Computed values

DFT-PBEsol predicts that the (11-20) surface of KBiSe2 (space group R3m) (6.3 Å film) has a conduction band minimum below the vacuum level of 3.33 eV.
r²SCAN+SOC gives a (010) slab of AcCFN$_2$ (space group P2$_1$/m) (10.3 Å thin film) a conduction band minimum below the vacuum level of 0.82 eV.
DFT-r2SCAN gives the (010) surface of K2Cd3SnP4 (space group Cm) (8.6 Å film) a conduction band minimum below the vacuum level of 3.55 eV.
TASK predicts that the (111) surface of Cs2MnBr6 (space group Fm-3m) (12.2 Å film) has a conduction band minimum below the vacuum level of 5.67 eV.